Relaxed structures from a DFT study of CH adsorbed on Co/Si-terminated CoSi(100) precovered with 15.4 Si per nm²

They can include metastable forms and reference structures, such as a clean host or a free molecule. Learned potentials proposed many of the starting structures, and made any amorphous part.

A slab (CCo48HSi66), relaxed in rev-vdW-DF2 with the first 48 atoms held:
116
Lattice="12.4992 0 0 -3.1248 9.3744 0 0 0 25" pbc="T T F"
Co 0 2.219 6
Co 6.25 2.219 6
Co 3.125 5.344 6
Co 9.374 5.344 6
Co 0 8.469 6
Co 6.25 8.469 6
Si 0.983 0 6.055
Si 7.232 0 6.055
Si 4.107 3.125 6.055
Si 10.357 3.125 6.055
Si 0.983 6.25 6.055
Si 7.232 6.25 6.055
Si 4.687 0.58 6.874
Si 10.937 0.58 6.874
Co 2.468 1.562 6.929
Co 8.718 1.562 6.929
Si 1.562 3.704 6.874
Si 7.812 3.704 6.874
Co -0.657 4.687 6.929
Co 5.593 4.687 6.929
Si -1.562 6.829 6.874
Si 4.687 6.829 6.874
Co 2.468 7.812 6.929
Co 8.718 7.812 6.929
Co 4.687 2.468 8.21
Co 10.937 2.468 8.21
Co 1.562 5.593 8.21
Co 7.812 5.593 8.21
Co -1.562 8.718 8.21
Co 4.687 8.718 8.21
Si 0.58 1.562 8.264
Si 6.829 1.562 8.264
Si 3.704 4.687 8.264
Si 9.954 4.687 8.264
Si 0.58 7.812 8.264
Si 6.829 7.812 8.264
Co 5.344 0 9.139
Co 11.594 0 9.139
Si 3.125 0.983 9.084
Si 9.374 0.983 9.084
Co 2.219 3.125 9.139
Co 8.469 3.125 9.139
Si 0 4.107 9.084
Si 6.25 4.107 9.084
Co -0.906 6.25 9.139
Co 5.344 6.25 9.139
Si 3.125 7.232 9.084
Si 9.374 7.232 9.084
Co 0.01 2.212 10.426
Co 6.249 2.21 10.429
Co 9.37 5.343 10.43
Co 0.001 8.46 10.437
Co 6.255 8.454 10.425
Si 0.989 0.002 10.477
Si 4.11 3.135 10.479
Si 10.362 3.131 10.468
Co 3.127 5.338 10.45
Si 0.99 6.251 10.501
Si 7.238 6.257 10.485
Si 4.111 9.365 10.483
Si 4.69 0.583 11.274
Si 10.942 0.576 11.272
Co 2.478 1.572 11.348
Co 8.722 1.556 11.33
Si 1.571 3.715 11.306
Si 7.814 3.714 11.271
Co -0.646 4.689 11.323
Si -1.554 6.838 11.282
Si 4.703 6.818 11.298
Co 2.479 7.813 11.343
Co 5.603 4.701 11.35
Co 8.725 7.833 11.362
Co 10.969 2.41 12.642
Co 4.685 2.466 12.642
Si 0.604 1.534 12.699
Si 9.964 4.655 12.75
Co 1.627 5.571 12.743
Co 7.824 5.591 12.667
Si 6.858 7.8 12.722
Co 4.733 8.648 12.671
Co -1.579 8.713 12.666
Si 6.836 1.52 12.752
Si 3.746 4.662 12.769
Si 0.593 7.791 12.798
Si 9.333 0.93 13.443
Si -0.028 4.073 13.432
Co 5.312 0.005 13.498
Si 3.145 0.863 13.462
Co 8.449 3.083 13.477
Si 6.301 3.986 13.454
Co -0.939 6.217 13.509
Si 9.399 7.136 13.483
Si 3.135 7.205 13.473
Co 2.141 3.047 13.626
Co 11.546 0 13.686
Co 5.413 6.184 13.711
Si 11.474 2.017 14.9
Si 4.319 2.773 14.969
Si 7.689 6.005 15.035
Si -1.795 9.104 15.041
Si 2.023 5.578 15.144
Si 4.975 8.037 15.161
Si 5.997 1.211 15.435
Si 9.091 4.155 15.426
Si 4.303 5.04 15.456
Si -0.405 7.238 15.516
Si 8.29 1.988 15.597
Si -1.198 5.045 15.563
Si 2.613 8.332 15.594
Si 9.961 0.229 15.723
Si 0.78 3.542 15.708
Si 2.303 1.775 15.843
Si 8.67 8.1 15.886
C 1.356 7.071 16.199
Si 5.872 6.321 16.54
H 1.37 6.853 17.279

A slab (CCo48HSi66), relaxed in rev-vdW-DF2 with the first 48 atoms held:
116
Lattice="12.4992 0 0 -3.1248 9.3744 0 0 0 25" pbc="T T F"
Co 0 2.219 6
Co 6.25 2.219 6
Co 3.125 5.344 6
Co 9.374 5.344 6
Co 0 8.469 6
Co 6.25 8.469 6
Si 0.983 0 6.055
Si 7.232 0 6.055
Si 4.107 3.125 6.055
Si 10.357 3.125 6.055
Si 0.983 6.25 6.055
Si 7.232 6.25 6.055
Si 4.687 0.58 6.874
Si 10.937 0.58 6.874
Co 2.468 1.562 6.929
Co 8.718 1.562 6.929
Si 1.562 3.704 6.874
Si 7.812 3.704 6.874
Co -0.657 4.687 6.929
Co 5.593 4.687 6.929
Si -1.562 6.829 6.874
Si 4.687 6.829 6.874
Co 2.468 7.812 6.929
Co 8.718 7.812 6.929
Co 4.687 2.468 8.21
Co 10.937 2.468 8.21
Co 1.562 5.593 8.21
Co 7.812 5.593 8.21
Co -1.562 8.718 8.21
Co 4.687 8.718 8.21
Si 0.58 1.562 8.264
Si 6.829 1.562 8.264
Si 3.704 4.687 8.264
Si 9.954 4.687 8.264
Si 0.58 7.812 8.264
Si 6.829 7.812 8.264
Co 5.344 0 9.139
Co 11.594 0 9.139
Si 3.125 0.983 9.084
Si 9.374 0.983 9.084
Co 2.219 3.125 9.139
Co 8.469 3.125 9.139
Si 0 4.107 9.084
Si 6.25 4.107 9.084
Co -0.906 6.25 9.139
Co 5.344 6.25 9.139
Si 3.125 7.232 9.084
Si 9.374 7.232 9.084
Co 0.008 2.206 10.425
Co 6.247 2.211 10.437
Co 3.147 5.34 10.438
Co 9.364 5.343 10.439
Co -0.001 8.463 10.431
Co 6.251 8.455 10.438
Si 0.989 0.001 10.481
Si 4.117 3.129 10.479
Si 10.359 3.132 10.468
Si 0.99 6.247 10.467
Si 7.236 6.26 10.497
Si 4.112 9.371 10.49
Si 4.692 0.586 11.279
Si 10.942 0.575 11.275
Co 8.716 1.565 11.338
Si 1.564 3.693 11.277
Si 7.807 3.725 11.282
Co -0.659 4.698 11.326
Si -1.567 6.846 11.277
Si 4.719 6.83 11.294
Co 2.482 7.808 11.332
Co 2.487 1.575 11.356
Co 5.606 4.703 11.371
Co 8.723 7.834 11.372
Co 10.97 2.41 12.633
Co 1.622 5.52 12.629
Si 0.606 1.543 12.699
Co 4.682 2.447 12.69
Si 3.74 4.639 12.745
Si 9.955 4.671 12.749
Co 7.799 5.61 12.708
Si 0.582 7.769 12.729
Co -1.557 8.719 12.674
Co 4.728 8.663 12.704
Si 6.835 1.52 12.766
Si 6.854 7.806 12.75
Si 9.339 0.958 13.446
Si -0.042 4.085 13.439
Si 3.163 7.137 13.399
Si 3.147 0.888 13.474
Co 8.444 3.121 13.488
Si 6.278 3.995 13.498
Co -0.932 6.226 13.507
Si 9.407 7.146 13.494
Co 2.196 9.294 13.509
Co 2.098 3.097 13.646
Co 11.573 0.004 13.716
Co 5.34 6.223 13.774
Si 11.506 2.04 14.885
Si 2.207 5.305 14.941
Si -1.825 9.162 15.022
Si 4.558 2.499 15.083
Si 7.749 6.013 15.084
Si 5.003 8.051 15.299
Si 6.281 0.918 15.414
Si 9.204 4.194 15.416
Si 1.977 7.837 15.373
Si 4.47 4.824 15.486
Si -0.372 7.329 15.478
Si 8.403 2.032 15.609
Si -1.06 5.099 15.611
Si 9.99 0.185 15.678
Si 2.376 1.782 15.813
Si 0.78 3.505 15.761
Si 8.715 8.104 15.94
C 3.408 8.635 16.308
Si 5.908 6.262 16.561
H 3.588 8.564 17.391

A slab (CCo48HSi66), relaxed in rev-vdW-DF2 with the first 48 atoms held:
116
Lattice="12.4992 0 0 -3.1248 9.3744 0 0 0 25" pbc="T T F"
Co 0 2.219 6
Co 6.25 2.219 6
Co 3.125 5.344 6
Co 9.374 5.344 6
Co 0 8.469 6
Co 6.25 8.469 6
Si 0.983 0 6.055
Si 7.232 0 6.055
Si 4.107 3.125 6.055
Si 10.357 3.125 6.055
Si 0.983 6.25 6.055
Si 7.232 6.25 6.055
Si 4.687 0.58 6.874
Si 10.937 0.58 6.874
Co 2.468 1.562 6.929
Co 8.718 1.562 6.929
Si 1.562 3.704 6.874
Si 7.812 3.704 6.874
Co -0.657 4.687 6.929
Co 5.593 4.687 6.929
Si -1.562 6.829 6.874
Si 4.687 6.829 6.874
Co 2.468 7.812 6.929
Co 8.718 7.812 6.929
Co 4.687 2.468 8.21
Co 10.937 2.468 8.21
Co 1.562 5.593 8.21
Co 7.812 5.593 8.21
Co -1.562 8.718 8.21
Co 4.687 8.718 8.21
Si 0.58 1.562 8.264
Si 6.829 1.562 8.264
Si 3.704 4.687 8.264
Si 9.954 4.687 8.264
Si 0.58 7.812 8.264
Si 6.829 7.812 8.264
Co 5.344 0 9.139
Co 11.594 0 9.139
Si 3.125 0.983 9.084
Si 9.374 0.983 9.084
Co 2.219 3.125 9.139
Co 8.469 3.125 9.139
Si 0 4.107 9.084
Si 6.25 4.107 9.084
Co -0.906 6.25 9.139
Co 5.344 6.25 9.139
Si 3.125 7.232 9.084
Si 9.374 7.232 9.084
Co -0.005 2.214 10.414
Co 3.141 5.343 10.439
Co 9.356 5.321 10.428
Co 0.012 8.467 10.426
Co 6.248 8.467 10.43
Si 1.001 0.004 10.473
Si 7.234 0.008 10.501
Co 6.247 2.21 10.452
Si 4.12 3.122 10.494
Si 10.34 3.117 10.48
Si 0.988 6.252 10.471
Si 7.231 6.254 10.485
Si 4.703 0.589 11.306
Si 10.943 0.571 11.272
Si 1.56 3.7 11.271
Si 7.8 3.705 11.304
Co -0.672 4.681 11.316
Si -1.57 6.829 11.257
Si 4.71 6.832 11.305
Co 2.481 7.811 11.346
Co 8.739 7.819 11.305
Co 2.516 1.579 11.352
Co 8.703 1.552 11.4
Co 5.589 4.699 11.369
Si 0.62 1.586 12.642
Co 1.59 5.523 12.633
Co -1.521 8.708 12.632
Co 10.926 2.395 12.654
Co 7.789 5.619 12.666
Si 6.897 7.852 12.735
Co 4.742 8.668 12.702
Co 4.703 2.452 12.775
Si 9.919 4.622 12.77
Si 3.721 4.652 12.753
Si 0.571 7.749 12.762
Si 6.83 1.499 12.854
Si -0.086 4.057 13.434
Si 3.125 7.141 13.446
Si 9.404 7.141 13.428
Si 3.151 0.892 13.498
Si 6.275 4.051 13.485
Co -0.987 6.182 13.454
Co 2.162 9.251 13.528
Co 8.615 9.37 13.529
Si 9.384 0.917 13.579
Co 2.06 3.121 13.629
Co 8.389 3.089 13.566
Co 5.328 6.26 13.718
Si 11.414 1.839 14.881
Si 2.084 5.317 14.963
Si 7.651 6.224 15.04
Si -1.941 9.276 15.01
Si 4.688 2.636 15.147
Si 5.078 8.421 15.077
Si -0.678 7.321 15.397
Si 1.635 7.783 15.427
Si 9.014 4.383 15.481
Si 4.369 4.97 15.454
Si 6.199 0.133 15.642
Si -1.179 5.058 15.575
Si 2.445 1.844 15.74
Si 0.667 3.414 15.709
Si 8.38 8.444 15.708
Si 7.9 2.413 15.761
Si 9.625 0.784 16.048
C 6.116 1.921 16.23
Si 5.74 6.575 16.418
H 5.903 2.071 17.302
